First-principles data

- TiN (titanium nitride) in Fm$\bar{3}$m, point defect $\mathrm{S_{i}}$, lowest-energy site, S kicks out N and occupies its site, S coordinated by 6 Ti and 6 N, host N displaced off-lattice, S referenced to H$_2$S with H$_2$ as by-product: RPBE on rescaled r²SCAN geometries (remark: not checked against measurements; the small cell strains the interstitial, raising its energy) E$_{sol}$ (no ZPE) 7.27 eV, solution energy with zero-point vibrational energy (ZPVE) evaluated at the r2SCAN level 7.22 eV
- CuAl$_2$ (copper dialuminide) in I4/mcm, point defect $\mathrm{Nb_{Cu}}$: GGA-PBEsol (remark: not checked against measurements) relative formation energy of Nb (most stable site = 0) under extreme Cu-rich conditions, at which a native defect forms at no energy cost 1.95 eV, relative formation energy of Nb (most stable site = 0) under extreme Al-rich conditions, at which a native defect forms at no energy cost 0.62 eV, formation energy relative to the most stable Nb site, at the midpoint of the chemical potential range 1.29 eV